Calculated properties

Q: What does DFT-PBEsol give for the (110) surface of Nb3SiN (space group Cmcm) (9.4 Å film)?
A: The surface energy is 2.65 J m-2.